Calculated properties

PBEsol predicts that Mo diffusion along the coincident-site Cu(111)/Si3N4(0001) heterointerface (β-Si3N4) (matched at 9:1 surface cells, rotated by 0°, Si3N4 strained by -0.3% and -0.3%) (remark: the same calculation in r2SCAN missed its lab check; an idealized interface) has a segregation energy from its most stable site in bulk Cu (negative if bound) of -0.47 eV.

HSE06 on r2SCAN geometries predicts that Zn2SnO4 (P4122) with W on 12.5% of the Zn sites (3.1×10²¹ cm⁻³) (periodic array of neutral dopants, site beside 6 O, at the undoped r2SCAN lattice, site symmetry 2, no spin-orbit coupling) (remark: not checked against measurements; unreliable, as the coarse k-mesh may polarize the carriers falsely) has a spin splitting of the conduction band edge (minority minus majority) of 0.006 eV.